Simulation summary

At the transition-state theory on RPBE with PBEsol's prefactor level, a single V adatom at a close-packed step of V(110) (remark: the same calculation in r2SCAN+rVV10 missed its lab check on barriers; functionals disagree on its spin; only a scale, as the barrier is under 3 kT) shows a rate per path of hopping on the terrace (250 °C) of 1.7e+11 s⁻¹ and a rate per path of hopping on the terrace (400 °C) of 3.1e+11 s⁻¹.
At the transition-state theory on PBEsol level, the isolated Mn adatom on Rh(111) at an A step (square microfacet) (remark: the same calculation in r2SCAN+rVV10 missed its lab check on barriers; only a scale, as the barrier is under 3 kT) shows a rate per path of hopping on the terrace (400 °C) of 2e+11 s⁻¹.